DFT results

We ran r2SCAN on Pb2ScTaO6 (R3) and found that its static ε_r is 100. When PbSc0.5Ta0.5O3 (alloy) is measured, the static permittivity is 2000 (ceramic, 313 K, at 1 kHz, under 4 V/um bias).

We ran r2SCAN on RbB3O5 (C2) and found that its static ε_r is 5.